When InHCl [I4/mmm] is calculated with GW (G0W0 from r²SCAN), the computed bandgap energy is 4.83 eV. We ran SOGGA on Zr2AgCu [P4/mmm] and found that its Debye characteristic temperature from elastic data is 298.2 K. We ran HISS+SOC on Cd2Zr3O8 [C2/m] (-2.4% uniaxial strain along [001]) and found that its computed bandgap energy is 5.80 eV. When MgAg2Te2 [P-3m1] is calculated with LDA (remark: without LO-TO splitting), the highest Γ-point phonon frequency is 203 cm-1. When RbCa2O6At [R-3] is calculated with r²SCAN+D3(BJ)-ATM (remark: without LO-TO splitting), the highest Γ-point phonon frequency is 687 cm-1. When CuGa3Bi2Se2 [P-4m2] is calculated with PBEsol+D3(BJ), the E_f is -0.09 eV atom⁻¹. We ran r²SCAN+rVV10 on Ir2NiAu2 [R-3m] (remark: doubtful: it includes the strain energy of another functional's geometry) and found that its E_f is 0.23 eV atom⁻¹. We ran r²SCAN on YAsO3 [R3m] and found that its E_f is -2.64 eV atom⁻¹. We ran r²SCAN on Si4Ge2SnC [Cm] and found that its volume is 20.1 Å3/atom. When MoRuSi [I4mm] is calculated with PBEsol+DMFT, the computed bandgap energy is 0.00 eV. We ran SevenNet-l3i5 (machine-learned potential) on Sc2PdCu2 [I4/mmm] (remark: without LO-TO splitting) and found that its highest Γ-point phonon frequency is 249 cm-1. We ran LC-ωPBE on BiNbO4 [C2/c] and found that its lowest optical-branch frequency at the BZ center (negative for an imaginary mode) is 36.87 cm-1.